First-principles data

1. a-In-Ga-O (cation ratio In:Ga = 1:2), O atom (bonded to 1 In and 2 Ga; 2.40 Å from the defect) at an O vacancy holding one H (charge -1; as H on metal; the missing O was bonded to 1 In and 3 Ga; nearest metals Ga at 1.7 Å, Ga at 1.9 Å, Ga at 2.2 Å, In at 2.5 Å and Ga at 3.4 Å): LAK on r²SCAN geometries (remark: such values missed their lab check; a learned potential made the glass; it may ionize in a larger cell; metals trap two of the electrons, and in HSE06 such forms are almost never as stable as charge +1) nuclear quadrupole coupling constant C_Q of ¹⁷O 4.94 MHz